Crystal & Symmetry & System & Functional & {102} Wulff area fraction [%] \\
\hline
SrPt3Cu2 & P6/mmm & face: (1 0 2) & r²SCAN & 9 \\